Simulation summary

Calculations on Pd₂FeZr (space group I4/mmm, tetragonal) with EAM (force field) yield a shear modulus (Hill average) of 36.54 GPa, a Young's modulus (Hill average) of 102.7 GPa, an elastic constant C11 of 198.4 GPa, an elastic constant C12 of 182.2 GPa, an elastic constant C13 of 161.2 GPa and an elastic constant C33 of 223.2 GPa.